DFT results

When GeBi$_2$S$_2$Te$_2$ in Pmm2 (at 2 GPa) is calculated with r²SCAN+SOC, the volume is 29.1 Å³ per atom. When indium monoselenide (InSe) in C2/m (-1% biaxial strain in the (100) plane) is calculated with r²SCAN+D3(BJ) (remark: doubtful: it relaxed to a cell whose proportions differ from the given one's by over 8%), the volume is 26.4 Å³ per atom.